DFT results

MgY3Cu8 in Cm, Ag substituting for Cu (site 3 of 4), 1 in 24 by GGA-PBEsol → electronic density of states near the Fermi level (within about 0.4 eV) 0.599 states/eV per atom
tetragonal hafnium diantimonide in I4/mcm, no. 140 by GGA-PBEsol → electronic density of states near the Fermi level (within about 0.4 eV) 0.316 states/eV per atom
La2Sc in R32 by HSE06 → electronic density of states near the Fermi level (within about 0.4 eV) 1.273 states/eV per atom
hexagonal CeRh$_3$B$_2$ in P6/mmm, no. 191 by GGA-PBEsol → electronic density of states near the Fermi level (within about 0.4 eV) 1.086 states/eV per atom, spin polarisation in the vicinity of the Fermi level 35.96 %, max. atomic spin moment m$_s$ 0.519 μ_B; vs observed: ordered moment = 0.56 μB (CeCo3B2 type, for Ce, localized Ce 4f contribution only, polarized neutron diffraction)
rhombohedral NaFe$_2$BiO$_6$ in R3, no. 146, neutral missing Na atom, supercell of 40 atoms by GGA-PBEsol (remark: doubtful: the moment doesn't fit the electron count, so bands are partly filled on this k-mesh) → electronic density of states near the Fermi level (within about 0.4 eV) 0.371 states/eV per atom, spin polarisation in the vicinity of the Fermi level -17.63 %, net magnetic moment of the simulation cell (spin only) 25.8 μ_B, max. atomic spin moment m$_s$ 2.537 μ_B
rhombohedral Mg$_2$In$_3$MnS$_8$ in R$\bar{3}$m, no. 166, neutral interstitial S, supercell of 28 atoms by HSE06 → electronic density of states near the Fermi level (within about 0.4 eV) 0.028 states/eV per atom, spin polarisation in the vicinity of the Fermi level 85.80 %, net magnetic moment of the simulation cell (spin only) 8 μ_B, max. atomic spin moment m$_s$ 3.997 μ_B
La2Cu2P3 in P-1 by r²SCAN → electronic density of states near the Fermi level (within about 0.4 eV) 0.117 states/eV per atom
monoclinic Hf$_3$Zr$_3$P$_2$As$_2$ in Cm, no. 8 by HSE06 → electronic density of states near the Fermi level (within about 0.4 eV) 0.370 states/eV per atom, ΔE$_{mix}$ vs. Cmcm Hf$_3$PAs and Cmcm Zr$_3$PAs -1.314 meV per atom
rhombohedral VCo$_2$Si$_3$ in R3m, no. 160, Fe at the Co position (next to 5 Si and 3 V), site fraction 1/8 by AM05 → electronic density of states near the Fermi level (within about 0.4 eV) 0.581 states/eV per atom
orthorhombic Sc$_4$As$_2$PS in Imma, no. 74 by r²SCAN → electronic density of states near the Fermi level (within about 0.4 eV) 0.251 states/eV per atom, ΔE$_{mix}$ vs. Cmmm Sc$_4$As$_3$S and Cmmm Sc$_4$P$_3$S 7 meV per atom
tetragonal V$_6$MnCo in P4/mmm, no. 123, Ga at the Co position, site fraction 1/4 by r²SCAN → electronic density of states near the Fermi level (within about 0.4 eV) 0.945 states/eV per atom
PtAl2In2Ga in P-4m2 by HISS → electronic density of states near the Fermi level (within about 0.4 eV) 0.246 states/eV per atom, ΔE$_{mix}$ vs. P4/mmm PtAl$_4$Ga and P4/mmm PtIn$_4$Ga 67.09 meV per atom